Calculated properties

Calculations on C2H10ClN2O2P (No. 4) with r²SCAN+rVV10 yield a C 2p orbital occupancy per atom of 3.2, a DOS-weighted average of E − E_VBM over occupied C 2p states of -4.76 eV, a H 1s orbital occupancy per atom of 0.6, a DOS-weighted average of E − E_VBM over occupied H 1s states of -6.08 eV, a P 3p orbital occupancy per atom of 1.6 and a DOS-weighted average of E − E_VBM over occupied P 3p states of -4.73 eV.
Calculations on Ca8Pt2Ge (Cm) with DFT (r2SCAN) yield a Ca–Pt nearest-neighbor distance of 2.92 angstrom and a Ca–Ge nearest-neighbor distance of 3.12 angstrom.
Calculations on NiAs-type IrSn (P63/mmc) with DFT (r2SCAN) yield a reflectance (λ = 450 nm) of 50 %, a reflectance (λ = 550 nm) of 54 %, a reflectance (λ = 633 nm) of 59 % and a reflectance (λ = 650 nm) of 59 %.
With r²SCAN+rVV10, we obtain for CsCmS4 (No. 125) an ab-plane effective electron mass of 0.52 mₑ and a me* along c of 4.3 mₑ.
Calculations on PaBaS3 (No. 62) with r²SCAN+rVV10 yield a Pa–S nearest-neighbor distance of 2.71 angstrom and a Ba–S nearest-neighbor distance of 3.14 angstrom.
With DFT (r2SCAN), we obtain for Th2LiSi2 (No. 127) a reflectance (λ = 450 nm) of 57 %, a reflectance (λ = 550 nm) of 55 %, a reflectance (λ = 633 nm) of 54 % and a reflectance (λ = 650 nm) of 54 %.
Calculations on Ni6Ti2Zr (No. 2) with DFT (r2SCAN) yield a mean imaginary dielectric constant ε₂ due to interband transitions at wavelengths of 800 to 2500 nm of 25.
With DFT (r2SCAN), we obtain for AuSr2Ge2 (No. 12) an elastic modulus c46 of -6.3 GPa.
Calculations on Al7Ag2La3 (No. 166) with DFT (r2SCAN) yield a formation energy of -0.5 eV/atom.
Calculations on AlAu3Mg (No. 47) with DFT (r2SCAN) yield a N(EF) of 0.27 per eV per atom.
Calculations on K10Se4S (No. 87) with r²SCAN+rVV10 shifted to the HSE06 gap yield a lowest photon energy with direct absorption coefficient α_dir ≥ 1 μm⁻¹ of 3.27 eV, a calculated energy difference ΔE (absorption onset minus band gap) of 0.16 eV, a lowest photon energy with direct absorption coefficient α_dir ≥ 10 μm⁻¹ of 3.84 eV, an α_dir(589 nm) of 0.00 per μm and an ideal PCE at 0.5 μm absorber thickness (direct transitions only) of 2.4 %.
Calculations on GaPt6Ba2P (No. 166) with DFT (r2SCAN) yield a magnitude of e²qQ/h at the Ga site of 46.6 MHz, a Ga NQR frequency ν_NQR (highest line) of 23.3 MHz, an EFG tensor eigenvalue Vzz for P of 0.32 ×10²¹ V/m² and an asymmetry parameter of the electric field gradient at P of 0.00.